DFT results

Si(100)-(2×1), with one Cl on each dimer atom, etch step (*Ge)2(*SiCl)SiCl + Cl(g) → (*Ge)(*SiCl)SiCl2 + *Ge• (Cl• breaking the Si-Ge back bond, from the Si side; Ge in place of two of the site's Si neighbours), 1.18 nm² cell / HSE06-D3(BJ)//r²SCAN+rVV10 with a ωB97M-V cluster correction (remark: r2SCAN+rVV10 missed its lab check on barriers; semilocal DFT tends to lower or remove radicals' barriers; the saddle covers only part of the step; the saddle may be that of another motion) / activation barrier relative to the adsorbed state: 0.06 eV / overall activation barrier (maximum energy increase from any state to a subsequent one): 0.06 eV
α-cristobalite SiO$_2$(101) slab with 4.9 single Si–OH groups per square nanometer of surface, reaction O-Si(OH)(OEt)2* + H2O → O-Si(OH)2(OEt)* + EtOH (co-reactant's ligand exchange; following O-H* + Si(OEt)4 → O-Si(OEt)3* + EtOH and then O-Si(OEt)3* + H2O → O-Si(OH)(OEt)2* + EtOH; the grafted Si is bonded to one O of the surface), 1.63 nm² cell / HSE06-D3(BJ)//r²SCAN+rVV10 with a ωB97M-V cluster correction (remark: r2SCAN+rVV10 missed its lab check on barriers; a higher saddle may lie on the way) / energy barrier relative to the adsorbed reactants: 1.41 eV / energy of the activated complex with the isolated reactants taken as zero: 0.66 eV / reverse barrier height measured from the adsorbed product state: 1.32 eV
(2×1) phase of Cl-covered Ge(001), reaction Si2H6(g) + Cl* → SiH3* + SiH3Cl(g) (exchange with a surface group; the two bonds swap partners) at a surface Sn atom next to Ge, 2.56 nm² cell / HSE06-D3(BJ)//r²SCAN+rVV10 (remark: not checked against measurements) / activation barrier relative to the adsorbed state: 1.98 eV / ΔE‡ measured from the infinitely separated reactants: 1.56 eV / reverse reaction barrier relative to the adsorbed product state: 2.45 eV / overall barrier height, largest energy difference between any state and a later, higher one, counting desorption: 1.98 eV
uncovered Ni(100) surface, etch step ClF3(g) → Cl (on 4 Ni) + 3 F (each on 2 Ni) (ClF3 breaking its Cl-F bond), 0.96 nm² cell / r²SCAN+rVV10 (remark: not checked against measurements; no saddle was found) / E$_a$ from the initial state of the path: 0.00 eV
clean GaP(110), reaction PH2C(CH3)3(g) → PHC(CH3)3* + H* (dissociative adsorption; PHC(CH3)3 goes to the Ga atom and H to the P atom) at two bonded surface atoms (bare Ga and bare P), 1.25 nm² cell / r²SCAN+rVV10 (remark: this method missed its lab check on barriers) / energy barrier relative to the adsorbed reactants: 1.33 eV / energy of the activated complex with the isolated reactants taken as zero: 0.03 eV / reverse barrier: 0.96 eV
β-Si3N4(0001) with 6.0 OH and 6.0 NH per nm², etch step (*N)Si(OH)3 + H2O(g) → *NH + Si(OH)4(g) (H2O breaking the last Si-N back bond, with a neighbouring group of the surface as the proton's relay; once the site has reacted with 2 H2O), 1.50 nm² cell / HSE06-D3(BJ)//r²SCAN+rVV10 (remark: r2SCAN+rVV10 missed its lab check on barriers; the reference surface relaxed to a lower form; the surface is metastable, as it has a lower form) / activation barrier relative to the adsorbed reactants: 1.81 eV / transition-state energy minus the sum of the isolated reactant energies: 1.19 eV / activation energy of the reverse reaction starting from the adsorbed products: 1.88 eV
otherwise clean pseudomorphic Si$_{0.5}$Ge$_{0.5}$(001)-2×1 on Si (−2.0% in-plane strain), reaction SiHCl* → SiCl* + H* (decomposition of an adsorbed fragment; the group's H moves to a surface Ge atom that is bonded to its site) bridging neighbouring atoms of two dimers in one row (Si and Si), 2.36 nm² cell / rev-vdW-DF2//r²SCAN+rVV10 (remark: r2SCAN+rVV10 missed its lab check on barriers; one random arrangement of the alloy; the reference surface relaxed to a lower form) / activation barrier: 0.94 eV / reverse barrier: 0.66 eV
amorphous SiBCN with 8% H (modelled as Si28B24N54C8H10), reaction B-C + CH3OH → B-OCH3 + H-C of one molecule with one B-C bond, mean over 3 typical bonds / r²SCAN+rVV10 (remark: barely checked against measurements; the glass is a bond-switching model; this glass's gap and easiest reactions may be those of defects; probably about 0.2 eV too low, to judge by coupled cluster on molecules; many such bonds gave no path; at some sites it includes the molecule's move from another atom, where it may react more easily) / energy barrier relative to the most stable pre-reaction complex at the bond: 2.70 eV
(111) CdF$_2$, ligand transfer F* + AlCl(CH3)2 → Cl* + AlF(CH3)2, which hands Cl to a top Cd atom (originally bonded to 7 F), 1.50 nm² cell / ωB97M-V//r²SCAN+rVV10 (remark: r2SCAN+rVV10 missed its lab check on barriers; no saddle was found) / activation barrier relative to the adsorbed state: 0.98 eV
Pd(111) at a terrace loading of 1.0 F/nm², etch step *Pd + *F → PdF(g) (the Pd is an adatom, and takes F from the terrace), 1.05 nm² cell / r²SCAN+rVV10 (remark: not checked against measurements; a higher saddle may lie on the way; r2SCAN+rVV10's magnetism here may be an artefact) / activation barrier: 0.12 eV / activation energy of the reverse reaction, measured from the adsorbed products: 0.21 eV
clean anatase TiO$_2$ (001) slab, etch step CH3Cl(g) → CH3 (on 1 O) + Cl (on 1 Ti), with the surface's Ti-O parted (CH3Cl breaking its C-Cl bond), 1.28 nm² cell / rev-vdW-DF2//r²SCAN+rVV10 (remark: not checked against measurements; the surface is metastable, as it has a lower form) / activation barrier relative to the adsorbed state: 0.84 eV / relative energy of the transition state, with the separated reactants as zero: 0.33 eV / reverse barrier: 1.60 eV
LiF(100), ligand transfer F* + Ga(CH3)3 → CH3* + GaF(CH3)2, which hands CH3 to a top Li atom (originally bonded to 5 F), 1.18 nm² cell / ωB97M-V//r²SCAN+rVV10 (remark: r2SCAN+rVV10 missed its lab check on barriers; no saddle was found; the ligand ends on another atom) / activation barrier relative to the adsorbed state: 2.96 eV
otherwise clean In$_{0.5}$Ga$_{0.5}$As(110) surface, reaction H* + H* → H2(g) (recombinative desorption) at two bonded surface atoms (Ga-H and As-H), 1.46 nm² cell / RPBE//r²SCAN+rVV10 (remark: r2SCAN+rVV10 missed its lab check on barriers; a higher saddle may lie on the way; one random arrangement of the alloy) / activation barrier: 1.19 eV / reverse reaction barrier relative to the adsorbed product state: 1.39 eV
Ge(111) surface with each topmost Ge atom bonded to one H atom, etch step (*Ge)GeH2Cl + H2O(g) → *GeH + GeH2Cl(OH)(g) (H2O breaking the last Ge-Ge back bond), 1.25 nm² cell / r²SCAN+rVV10 (remark: this method missed its lab check on barriers) / activation barrier relative to the adsorbed reactants: 1.60 eV / transition-state energy minus the sum of the isolated reactant energies: 1.36 eV / activation energy of the reverse reaction starting from the adsorbed products: 1.16 eV
amorphous Ta2O5 with 4.7 OH per nm², reaction O-Zr(NMe2)3* + H2O → O-Zr(NMe2)2(OH)* + HNMe2 (co-reactant's ligand exchange; following O-H* + Zr(NMe2)4 → O-Zr(NMe2)3* + HNMe2; the grafted Zr is bonded to two O and one OH of the surface), 1.27 nm² cell / RPBE//r²SCAN+rVV10 (remark: r2SCAN+rVV10 missed its lab check on barriers; a higher saddle may lie on the way; one patch of a glass that a learned potential made; the reference surface relaxed to a lower form; the starting fragment isn't quite the equation's) / activation barrier relative to the adsorbed state: 0.95 eV / ΔE‡ measured from the infinitely separated reactants: 0.49 eV
β-ZrF4(-111), ligand transfer F* + In(CH3)3 → CH3* + InF(CH3)2, which hands CH3 to a top Zr atom (originally bonded to 6 F), 1.80 nm² cell / RPBE//r²SCAN+rVV10 (remark: r2SCAN+rVV10 missed its lab check on barriers; a higher saddle may lie on the way; a ligand has nearly transferred in the adsorbed state; a lower path may exist; the barrier may be largely the molecule's release from another site; the saddle may be that of another motion) / activation barrier relative to the adsorbed state: 0.16 eV
otherwise clean InAs(110) surface, reaction PH3(g) + CH3* → PH2* + CH4(g) (exchange with a surface group; the molecule's H atom bonds to the surface group's C atom, and the rest of the molecule stays on the surface) at a surface In atom, a neighbouring As bears H, 1.57 nm² cell / r²SCAN+rVV10 (remark: not checked against measurements) / activation barrier relative to the adsorbed state: 1.02 eV / ΔE‡ measured from the infinitely separated reactants: 0.26 eV / reverse reaction barrier relative to the adsorbed product state: 1.41 eV
clean AlN(000-1)-(2×2) surface with Al adatoms, reaction N2H4(g) → N2H3* + H* (dissociative adsorption; N2H3 goes to the Al adatom and H to the N rest atom) at an adatom and the nearest rest atom (bare Al and bare N), 1.00 nm² cell / ωB97M-V//r²SCAN+rVV10 (remark: r2SCAN+rVV10 missed its lab check on barriers) / activation barrier relative to the adsorbed state: 0.69 eV / ΔE‡ measured from the infinitely separated reactants: -1.55 eV / reverse barrier: 1.69 eV
hydrogen-covered (11-20) surface of 4H-SiC, reaction Al(CH3)3(g) + H* → Al(CH3)2* + CH4(g) (exchange with a surface group; the two bonds swap partners) at a surface Si atom, 1.07 nm² cell / r²SCAN+rVV10 (remark: not checked against measurements) / energy barrier relative to the adsorbed reactants: 1.63 eV / energy of the activated complex with the isolated reactants taken as zero: 0.97 eV / reverse barrier height measured from the adsorbed product state: 1.35 eV / largest energy rise from any state to any later state along the reaction coordinate, including product desorption: 1.63 eV
bare Rh(111) facet, reaction Cl* + SiMe3* → SiMe3Cl (ligand's removal by a reducing agent's fragment; following SiMe3Cl → SiMe3* + Cl*; the grafted Si is bonded to one Rh of the surface), 0.99 nm² cell / RPBE//r²SCAN+rVV10 (remark: not checked against measurements; its electronic state is in doubt; r2SCAN+rVV10's magnetism here may be an artefact) / activation barrier: 1.49 eV / reverse reaction barrier relative to the adsorbed product state: 1.14 eV / overall barrier height, largest energy difference between any state and a later, higher one, counting desorption: 1.49 eV
bare Mo(110) facet, reaction CCTBA → CO* + C11H10Co2O5* (dissociative adsorption), 1.12 nm² cell / r²SCAN+rVV10 (remark: this method missed its lab check on barriers; a lower path may exist; the saddle may be that of another motion) / activation barrier relative to the adsorbed state: 0.54 eV / ΔE‡ measured from the infinitely separated reactants: -5.47 eV / reverse barrier: 0.29 eV
5-coordinated surface site of ScF$_3$ (100), ligand transfer F* + SiCl3(CH3) → Cl* + SiFCl2(CH3), which hands Cl to a top Sc atom (originally bonded to 5 F), 1.62 nm² cell / RPBE//r²SCAN+rVV10 (remark: r2SCAN+rVV10 missed its lab check on barriers; the barrier may be largely the molecule's release from another site) / activation barrier relative to the adsorbed state: 0.69 eV / relative energy of the transition state, with the separated reactants as zero: 0.85 eV / activation energy of the reverse reaction, measured from the adsorbed products: 0.52 eV
hydroxylated monoclinic HfO2(-111), with 2.3 terminal OH, 2.3 bridging OH and 2.3 H2O per nm², reaction O-H* + GaMe3 → O-GaMe2* + CH4 (first ligand exchange), 1.31 nm² cell / rev-vdW-DF2//r²SCAN+rVV10 (remark: r2SCAN+rVV10 missed its lab check on barriers; other bonds change too) / activation barrier relative to the adsorbed state: 0.62 eV / overall barrier height, largest energy difference between any state and a later, higher one, counting desorption: 0.62 eV
clean Si(001)-2×1, with its top layer of Ge, reaction Te (adatom) + Ge (top layer) → Te (top layer) + Ge (adatom) (an adatom's exchange into the top layer), 2.36 nm² cell / HSE06-D3(BJ)//r²SCAN+rVV10 (remark: not checked against measurements) / forward barrier, highest climb from a minimum to a saddle point: 1.04 eV / reverse barrier (largest rise from a minimum to a saddle): 1.37 eV